Computed values

An O atom (bonded to 3 In at 2.17 to 2.42 Å and 1 Hf at 2.21 Å; 5.0 Å from the defect's centre; 1.1 Å into the amorphous In3GaZn2O8 from the interface) at an O vacancy (charge 0; 0.1 Å into the amorphous HfO2 from the interface) in a stack of amorphous In3GaZn2O8 capped with amorphous HfO2 was studied in r2SCAN ΔSCF on HSE06 geometries (remark: atoms' shifts narrowly missed their lab check; one small model of the interface), where its ΔEB(O 1s) relative to the same atom in the defect-free system equals 0.03 eV.
Within PBE0-D3(BJ)/SMD//B3LYP-D4, the cleavage of the Ge–Ge bond in the Ge cluster model Ge(GeH3)(OH)2-GeH3 by aqueous OH⁻ (1 additional explicit water molecule(s), etchant 1 mol/L, associative pathway) (remark: this method missed its lab check; with so few waters the separated reactants lie too high, so the etchant seems too reactive) is found to have a product-complex free energy at 25 °C, referenced to the free reactants of -3.6 kJ/mol.
Within DFT-r2SCAN, technetium substituting for zirconium (TcZr) in monoclinic zirconia [P2_1/c, no. 14] (in the q = +3 charge state) is found to have a q_Bader(O) averaged over 2 atoms 1.8 Å from the defect center of -0.95 e, a q_Bader(O) averaged over 2 atoms 1.9 Å from the defect center of -1.08 e, a net Bader charge of one oxygen atom located 2.0 Å from the centre of the defect of -1.13 e, a net Bader charge of one oxygen atom located 2.2 Å from the centre of the defect of -1.23 e, a net Bader charge of one oxygen atom located 2.3 Å from the centre of the defect of -1.27 e and a net Bader charge of one zirconium atom located 3.4 Å from the centre of the defect of 2.67 e.
SiH3Cl(ads) → SiH2Cl(ads) + H(ads) on iPr-dad-precovered (0.6 nm⁻²) Co/Si-terminated CoSi(100) (1.56 nm² cell, iPr-dad: 1,4-diisopropyl-1,4-diazabutadiene) was studied in harmonic transition-state theory on rev-vdW-DF2 (remark: this method missed its lab check on clean surfaces' barriers), where its log10 of the reverse rate coefficient in s⁻¹ per surface site at 300 °C, for unit coverages of the reacting species equals 7.6 and its log10 of the reactive sticking probability at 300 °C, assuming no blocking by the layer equals 0.0.
Within r2SCAN on HSE06 geometries, fluorine substituting for oxygen neighboring yttrium substituting for germanium (FO–YGe) in α-quartz germanium dioxide (charge -1, spin 1/2, about C1 symmetry, nucleus: F with 1 Y at 2.16 Å and 1 Ge at 2.17 Å, part of the defect, 2.17 Å from the atom with the most spin) (remark: this charge is never the stable one; in a test radical the isotropic part was over 25% off the all-electron value) is found to have a ¹⁹F isotropic hfc constant of 608 MHz and an axial component b of the fluorine-19 hyperfine interaction (A∥ = a_iso + 2b) of 213 MHz.
Within harmonic transition-state theory on RPBE//rev-vdW-DF2, the reaction Ru(cymene)(tmm)* → Ru(cyclo[C(C(CH3)2)CHCHC(CH3)CHCH])(tmm)* + H* on Ru(0001) precovered with 7.5 O per nm² (1.59 nm² cell, cymene: p-cymene, tmm: trimethylenemethane) (remark: the barrier may be too high, as the path starts above the reactants' lowest state; may be too fast, as any rise to the separated fragments isn't counted; the reactant is unbound in this method, so this means little) is found to have a 200 °C forward rate constant, log10(k/s⁻¹) of -11.6, a 300 °C forward rate constant, log10(k/s⁻¹) of -7.4 and a 400 °C forward rate constant, log10(k/s⁻¹) of -4.4.
Within r2SCAN with HSE06 band edges, gallium substituting for zinc (GaZn) in ordered Mg0.5Zn0.5O [Pmc2_1, no. 26] (chemically ordered alloy, growth conditions giving the lowest formation energy, Δμ(Ga) = -0.48 eV, Δμ(Zn) = 0 eV with respect to elemental Ga and Zn) (remark: the host itself is unstable; the chemical potentials are unsure; not checked against measurements) is found to have a ΔEf(q = +1) with the Fermi energy at the VBM of -3.12 eV and a formation energy with the Fermi level at midgap of -1.19 eV.
interstitial oxygen near the interfaces of SiO2 on the polar basal faces of 4H-SiC (0.6 Å into the amorphous SiO2 from interface 2, the C face, (000-1), of 4H-SiC against SiO2, bonded to 1 C + 2 Si at charge +2, bonded to 2 Si at charge -2) was studied in DFT-HSE06 (remark: one site in one model; one charge is only metastable; its depth differs with its charge; this method missed its lab check; includes rebonding), where its ΔQ between the relaxed geometries of charge states +2 and 0 equals 14.8 amu^½ Å.
Ca/Ta co-substituted Pca2₁ Hf0.5Zr0.5O2 (Ca on 6.25% of cation sites, Ta on 12.5% of cation sites) (unstressed, one Hf13Zr13Ta4Ca2O64 SQS, uniform polarization inversion, polar → tetragonal → reversed polar) was studied in DFT (LDA) (remark: the same calculation in r2SCAN+rVV10 missed its lab check; the tetragonal structure is distorted; real films switch at far lower fields), where its Ec,int from the path's maximum slope, forward direction equals 12.5 MV/cm and its intrinsic switching field from the maximum slope of the energy path, backward equals 14.7 MV/cm.
Within DFT-r2SCAN, a Zn atom (bonded to 4 O and 1 H; to 5 O without the defect; 1.75 Å from the defect) at an O vacancy with one H 2.6 Å away (charge -1; as H on metal; the missing O was bonded to 1 In, 1 Ga and 1 Zn; the metals nearest to the vacant site are In at 1.5 Å, Ga at 1.6 Å, Ga at 2.6 Å, Ga at 3.5 Å and Ga at 3.6 Å) in amorphous form of InGaZnO4 (remark: not checked against measurements; a learned potential made the glass; the structure isn't a minimum in HSE06; metals trap two of the electrons, and in HSE06 such forms are almost never as stable as charge +1; without the cell's charged background, about 0.2 eV higher per unit of positive charge; with the core hole its sign may differ) is found to have a Zn 1s XPS binding energy shift (initial-state approximation) referenced to the mean of all Zn sites in the defect-free film of 0.39 eV and a Zn 1s binding energy shift in the initial-state approximation, relative to the same atom without the defect of 0.27 eV.
Within DD-PBE0 on HSE06 geometries, sodium substituting for magnesium neighboring sodium substituting for magnesium (NaMg–NaMg) in magnesium oxide (MgO) (charge -1, spin 1/2, about C2v symmetry, nucleus: Mg with 6 O at 2.07 to 2.19 Å, 4.49 Å from the atom with the most spin, mean of 2 alike) (remark: HSE06, which gave the structure, may spread the hole too far; the isotropic part lacks core polarization) is found to have an isotropic part of the ²⁵Mg hyperfine tensor of 0.73 MHz and an anisotropic ²⁵Mg hyperfine coupling constant b (A∥ = a + 2b) of -0.18 MHz.
Within PBEsol on r2SCAN+rVV10 geometries, a free-standing TiO2(110) thin film (rutile, P42/mnm, 6 cation layers) (2x1 cell, bare film, La-doped at 2 Ti sites with 1 O vacancy, cell area 38 Å², dopants in the 2nd cation layer) (remark: not checked against measurements) is found to have a solution energy (taking up hexagonal La2O3 and giving off rutile TiO2) of 0.361 eV per La and a vacuum-level offset of the doped film minus that of the undoped film (dopant-side face relative to the opposite face) of 0.06 eV.
the sublimation 1/2 In2(C5H9O2)2(C4H9)4(s) → InC13H27O2(g) (C5H9O2 has SMILES [O-]CC1CCCO1, C4H9 has SMILES [CH2-]C(C)C) (molecular crystal, SG P-1, 1 f.u./primitive cell, hypothetical structure modeled on the Al analog) was studied in PBE0-D4//rev-vdW-DF2 (remark: the same calculation in rev-vdW-DF2 missed its lab check on differences between like compounds), where its static sublimation energy without vibrational contributions equals 155.8 kJ/mol and its sublimation enthalpy ΔH_sub at 298 K equals 151.1 kJ/mol.
An O atom (neighbours In at 2.04 Å (which has 4 O), In at 2.10 Å (5 O), In at 2.34 Å (5 O), In at 2.47 Å (6 O); 2.39 Å from the defect) at an O vacancy (charge +2; the missing O was bonded to 3 In and 1 Zn; nearest metals In at 2.3 Å, In at 2.3 Å, In at 2.6 Å, Zn at 2.7 Å and In at 3.3 Å) in a-In-Zn-O (cation ratio In:Zn = 2:1) was studied in r2SCAN with a full core hole (remark: such values missed their lab check; a learned potential made the glass; includes a lasting rearrangement of the glass), where its O K-edge onset energy relative to that of the same atom in the defect-free cell equals -0.14 eV and its defect-induced shift of the same atom's O K-edge absorption centroid equals -0.25 eV.
Within PW6B95-D3(BJ)//ωB97X-D3(BJ), the exchange reaction MoH(O)2F(g) + SiH4(g) → MoH2(O)2(g) + SiH3F(g) (remark: not checked against measurements) is found to have a ΔH‡(298 K) relative to separated reactants on the singlet surface of 56.5 kJ/mol.
CH3CH2OH* → CH3CH2O* + H* on Rh(111) precovered with 9.9 F/nm² (in-plane cell area 1.01 nm²) was studied in harmonic transition-state theory on rev-vdW-DF2 (remark: this method missed its lab check on clean surfaces' barriers; the barrier may be too high, as the path starts above the reactants' lowest state), where its 200 °C forward rate constant, log10(k/s⁻¹) equals -6.7, its 300 °C forward rate constant, log10(k/s⁻¹) equals -3.2, its 400 °C forward rate constant, log10(k/s⁻¹) equals -0.6, its log10 of the reverse rate coefficient in s⁻¹ per surface site at 300 °C, for unit coverages of the reacting species equals 3.0 and its log10 of the reactive sticking probability at 300 °C, assuming no blocking by the layer equals -6.3.
Within HSE06 on r2SCAN+rVV10 geometries, SnSSe (S-Sn-Se from the top) on SnS2 in the AbC BcA stacking (anion positions in capital letters, lowest plane first, strained to remove the lattice mismatch) (remark: not checked against measurements) is found to have a VBM at Γ relative to the vacuum level above of -6.779 eV, a layer-resolved VBM weight (layer 1, numbered bottom to top) of 0.00 %, a layer-resolved VBM weight (layer 2, numbered bottom to top) of 100 %, an E_CBM at M w.r.t. the vacuum above the top surface of -5.437 eV, a share of the CBM partial charge density in layer 1 from the bottom of 72 % and a share of the CBM partial charge density in layer 2 from the bottom of 28 %.
Within DFT-HSE06, niobium substituting for tungsten neighboring oxygen substituting for selenium (NbW–OSe) in 2H-tungsten diselenide [P6_3/mmc, no. 194] (2H structure with measured lattice constants, Cs-symmetric defect in charge state -1) is found to have a ⟨d(O–W)⟩ over 2 W neighbors of the defect O of 2.050 Å.
The band of the bend of SiH bonded to three Si (4 modes per cell) at the reacting site after the step O-H* + O-MoO2Cl* → (O)2MoO2* + HCl (earlier: MoO2Cl2 binds at O-H and loses Cl as HCl) on OH/H-terminated Si(100)-(2×1) (one of each per dimer, all OH on the same side of the dimer row) (in-plane cell area of 1.2 nm²) was studied in DFT-PBEsol (remark: not checked against measurements; the product may have lower forms; rough, from few k-points), where its per-cell infrared absorption intensity summed over x and y in the surface plane equals 1100 km/mol.
An O atom (bonded to 2 Ga and 1 Zn; 2.90 Å from the defect) at interstitial H (charge -1; as H on metal; nearest metals Ga at 1.6 Å, Ga at 2.5 Å, Zn at 2.7 Å, Ga at 2.8 Å and Zn at 3.0 Å) in a-Ga-Zn-O (cation ratio Ga:Zn = 1:1) was studied in DFT-r2SCAN (remark: such values missed their lab check; a learned potential made the glass; usually not the lowest form at this charge; includes a lasting rearrangement of the glass), where its ¹⁷O quadrupolar coupling constant C_Q equals 5.11 MHz and its electric field gradient asymmetry parameter equals 0.55.
Within ωB97M-V/SMD//B3LYP-D4, TS2 for Si–N bond cleavage in SiF3–NHSiH3 (silicon nitride cluster model) by OH⁻ in water (4 further explicit waters, etchant at 1 mol/L, associative path; at this point: H transfer) is found to have a Si(central)–N(leaving) Wiberg index of 0.51, an IAO atomic charge at the Si centre of 1.98 e and a partial charge on the leaving nitrogen from intrinsic atomic orbital analysis of -1.04 e.
A Zn atom (bonded to 4 O; 2.54 Å from the defect) at interstitial H (charge +1; as a hydroxyl; nearest metals Ga at 2.5 Å, Zn at 2.5 Å, Zn at 2.8 Å, Ga at 3.0 Å and Zn at 3.3 Å) in a-Ga-Zn-O (cation ratio Ga:Zn = 1:2) was studied in DFT-r2SCAN (remark: such values missed their lab check; a learned potential made the glass; includes a lasting rearrangement of the glass), where its ⁶⁷Zn quadrupole coupling constant (C_Q) equals -16.3 MHz and its electric field gradient asymmetry parameter equals 0.89.
Vacancy-mediated copper diffusion in Ni2Al3 [P-3m1, no. 164] (on the Ni sublattice, in a pair with one Ni vacancy) was studied in RPBE on r2SCAN geometries (remark: not checked against measurements; activation energies built on it missed their lab check), where its in-plane migration barrier, (001) plane equals 2.55 eV, its upper limit on the migration energy for diffusion in all three dimensions equals 2.56 eV and its highest saddle-point energy for solute jumps, relative to the most stable solute–vacancy pair equals 1.75 eV.
One impact of a neutral 50 eV Ar atom on initially bare Cu(111), after adding 9.1 Cl per nm² (incident along the normal, aimed at a point 0.1 Å from the highest atom, which is Cl, on a line that passes 0.11 Å from Cl 1.6 Å above the top and 1.10 Å from Cu 0.4 Å below the top, slab at 0 K, at the moment of the greatest force on the projectile) was studied in r2SCAN+rVV10 on r2SCAN geometries (remark: not checked against measurements; one trajectory, not a mean), where its E_pot relative to the resting slab plus the isolated projectile equals 24.74 eV.
Within DFT-r2SCAN, O-on-P substitution at the In-core perfect 60° dislocation of indium phosphide (InP) [F-43m, no. 216] (Burgers vector 1/2⟨110⟩, line along ⟨110⟩, glide plane (111), core structure: glide set, with a 5/7 ring and a single period, one defect per 16.7 Å of line) is found to have a shortest bond length of O at the dislocation core in the +1 charge state of 2.28 Å, a net atomic charge of O at the dislocation core from Löwdin population analysis, charge state +1 of -0.72 e, a distance from the dislocation core center to the most stable site, q = +1 of 3.6 Å and an excess Voronoi volume of its most stable site in the clean dislocation core, for charge state +1 of -4.7 %.
the gas-phase reaction of Mo(C6H6)(CO)2 with CH4 giving the oxidative-addition product MoH(C6H6)(CH3)(CO)2 was studied in ωB97X-D3(BJ) (remark: the path may end in a higher isomer of the product), where its S(products) − S(reactants) at 298 K and 1 bar equals -136.9 J/(mol K) and its ΣZPE(products) − ΣZPE(reactants) equals 0.4 kJ/mol.
cubic BN (F-43m) with Si at 6.25% of the N positions and a dopant density of 5.3 × 10²¹ /cm³ (neutral impurities periodically arranged on sites of -43m symmetry, undoped crystal's r2SCAN cell dimensions, no spin-orbit interaction) was studied in HSE06 on r2SCAN geometries (remark: not checked against measurements; another form is close in energy, and other methods may prefer it; its carriers are neither clearly free nor bound), where its doping-induced shift ΔE of the lowest sublevel of the split CB edge for minority-spin electrons equals 0.028 eV, its weight of the conduction band minimum (CBM) state in its lowest split level, minority spin equals 66 %, its ΔE on doping, 2nd-lowest split CBM level (minority spin) equals 0.099 eV and its spectral weight of the second-lowest CBM-derived level (minority spin) equals 29 %.
Within r2SCAN molecular dynamics, the recoil ejection of O from the surface of clean IrO2(110) surface (outward normal impulse on an outermost oxygen atom bound to the surface via 2 iridium neighbors, recoil energy 5.914 eV, one trajectory in a 1.20 nm² simulation cell at 0 K) is found to have a peak pull-back force F_max(O) of 4.79 eV/Å, an outward z-displacement of O at max. force of 0.45 Å, an angle between the flight direction and the surface normal as the O comes clear of 2 degrees, an in-plane kinetic energy of O on leaving the surface of 0.00 eV, a total kinetic energy of the slab atoms at the moment the O comes clear of 0.09 eV and a maximum substrate atom displacement at the moment of O escape of 0.15 Å.
a single W atom adsorbed at the B step edge (triangular microfacet) of Re(0001) was studied in transition-state theory on PBEsol with r2SCAN+rVV10's prefactor (remark: the same calculation in r2SCAN+rVV10 missed its lab check on barriers), where its hopping rate per path along the step edge, at its foot, at 25 °C equals 40000 s⁻¹, its hopping rate per path along the step edge, at its foot, at 100 °C equals 1.4e+06 s⁻¹, its hopping rate per path along the step edge, at its foot, at 250 °C equals 8e+07 s⁻¹ and its hopping rate per path along the step edge, at its foot, at 400 °C equals 7.6e+08 s⁻¹.
Within r2SCAN on r2SCAN+rVV10 geometries, a surface Al atom (bonded to 6 Al, and to Cl and W of the adsorbate; 0.4 Å above the adsorbate-free surface's top heavy atom; one of 2 alike) beside intact adsorbed WCl5 on bare (111)-oriented aluminum surface (adsorption density 0.91 nm⁻²) (remark: may be in another magnetic state) is found to have an Al Bader charge (ground state) of 0.71 e, a Bader charge of Al with the core hole (hole charge included) of -0.74 e and a difference between the highest and lowest initial-state Al 2p3/2 shifts of like atoms of 0.34 eV.
Within DFT-r2SCAN, an In atom (bonded to 5 O; 3.45 Å from the defect) at interstitial H (charge -1; as a hydroxyl; nearest metals Zn at 2.5 Å, Zn at 2.6 Å, Ga at 2.7 Å, In at 2.7 Å and In at 2.8 Å) in amorphous In-Ga-Zn-O (In:Ga:Zn = 5:1:6) (remark: not checked against measurements; a learned potential made the glass; it may ionize in a larger cell; metals trap two of the electrons, and in HSE06 such forms are almost never as stable as charge +1; includes a lasting rearrangement of the glass; without the cell's charged background, about 0.2 eV higher per unit of positive charge; with the core hole its sign may differ) is found to have an In 1s XPS binding energy shift (initial-state approximation) referenced to the mean of all In sites in the defect-free film of 0.08 eV and an In 1s binding energy shift in the initial-state approximation, relative to the same atom without the defect of 0.13 eV.
Within r2SCAN ΔSCF on r2SCAN+rVV10 geometries, an N atom (bonded to 3 F, and to Hf of the surface) of intact adsorbed NF3 on monoclinic HfO2(001) after fluorination, with 7.6 F atoms/nm² in bridge sites (adsorption density 0.95 nm⁻²) (remark: not checked against measurements; one of several forms of this termination; the surface is metastable, as it has a lower form; at best metastable, as a reacted form is lower) is found to have an initial-state contribution to the N 1s core-level shift relative to N bonded to 3 F in gas-phase NF3 of 1.32 eV.